Simulation summary

Q: What does optB88-vdW//r2SCAN+rVV10 give for the reaction [I]* + Hf(NMe2)4 → NMe2* + [I]Hf(NMe2)3 (Hf(NMe2)4 = tetrakis(dimethylamido)hafnium) at a full inhibitor layer of iodoethane (bound by EtI → C2H4* + I* + ½ H2; 2.7 per nm²) on bare W(110) (1.48 nm² cell) (remark: not checked against measurements; the separated products may be too high)?
A: The reaction energy from the separated reactants to the separated products is 0.64 eV.

Q: What does DFT-LDA give for TiO2 in the rutile structure with Zr occupying 1 of the Ti sites in 8 formula units (fully strained epitaxial (110) film on IrO2, P1 phase) (remark: not checked against measurements; for one orientation of the dopants)?
A: The elastic strain energy relative to the stress-free state is 124.2 meV per formula unit, the average biaxial stress (+ tensile, − compressive) is 4.8 GPa, the imposed in-plane lattice strain via the basal cell edge (+ = tensile) is -3.26 % and the film in-plane strain set through cell parameter c (positive in tension) is 6.06 %.

Task: estimate the r2SCAN+rVV10 result for the reaction Br(g) → Br(surface) on Cu(111) + 6.1 Br/nm² (adsorbed on the bare surface) (0.66 nm² surface cell) (remark: this method missed its lab check).
Answer: avg. reaction energy, zero to current coverage -3.39 eV

Task: estimate the r2SCAN+SOC + Boltzmann transport with a constant mean free path result for Li1 Mg2 Tl1 [Fm-3m] (crystal structure from r2SCAN) (remark: the same calculation in r2SCAN missed its lab check; the lattice has imaginary phonons at 295 K in one or more functionals).
Answer: ordinary Hall coefficient R_0 in the weak-field limit at 295 K (negative for electron-like carriers) -2.75 ×10⁻¹⁰ m³/C

Q: What does r2SCAN+rVV10 give for a surface O atom (bonded to H and Al, and to Al of the adsorbate; donating 2 H bonds to O; 0.2 Å above the adsorbate-free surface's top heavy atom) beside intact adsorbed AlMeCl2 on hydroxylated α-Al2O3(0001), with 15.3 bridging OH per nm² (coverage 0.73 per nm²)?
A: The length of the O–H bond is 0.99 angstrom, the length of the O–Al bond is 1.93 angstrom, the distance from surface O to the bonded Al atom of the adsorbate is 1.85 angstrom and the minimum d(H···A) for hydrogen bonds donated to O is 2.01 angstrom.

Q: What does PBE0-D3(BJ)//ωB97X-D3(BJ) give for the gas-phase dissociative ionization e⁻ + MoMeCl4 → MoCl4 + CH3⁺ + 2 e⁻ (remark: not checked against measurements)?
A: The reaction threshold energy from thermochemistry at 0 K is 10.95 eV.

Q: What does r2SCAN with HSE06 band edges + a hydrogenic model with r2SCAN's band mass give for the point defect Ru_i in c-In2O3 (under the most favourable growth conditions for the dopant, Δμ_Ru = 0 eV relative to the elemental phase) (remark: a lower state may be missing; not checked against measurements)?
A: The ΔE_f(q = +1) with the Fermi energy at the VBM is 1.30 eV and the ΔE_f(q = 0) with the Fermi energy at the VBM is 3.88 eV.

Q: What does transition-state theory on r2SCAN+rVV10 give for the etch step (*Ge)2(*GeH)GeH + MeOH(g) → (*Ge)2(*GeH)Ge(OCH3) + H2(g) (MeOH replacing H) on Ge(100)-(2×1):H with one H per dimer atom (1.28 nm² surface cell) (remark: this method missed its lab check on barriers)?
A: The log10(r/s⁻¹) for barrier crossing per vacant site from the gas at 1 Torr and 25 °C is -19.6, the log10(r/s⁻¹) for barrier crossing per vacant site from the gas at 1 Torr and 250 °C is -10.4, the log10(r/s⁻¹) for barrier crossing per vacant site from the gas at 1 Torr and 600 °C is -5.3, the common logarithm of the rate coefficient in s⁻¹ for crossing the barrier from the adsorbed state at 25 °C is -14.5, the common logarithm of the rate coefficient in s⁻¹ for crossing the barrier from the adsorbed state at 250 °C is -3.5 and the common logarithm of the rate coefficient in s⁻¹ for crossing the barrier from the adsorbed state at 600 °C is 2.4.